Calculated properties

PBEsol gives LiBeAs (P4/nmm) (on the lattice of LiBeP) a calculated minimum direct band gap of 1.298 eV.
PBEsol predicts that antifluorite Na2Se (at 1 GPa) has a calculated minimum direct band gap of 2.105 eV.
HSE06@PBE predicts that K2Se (Fm-3m) (on the lattice of K2Te) has a calculated minimum direct band gap of 2.611 eV.
PBE0@PBE gives CdCS3 (R-3c) a calculated minimum direct band gap of 3.034 eV.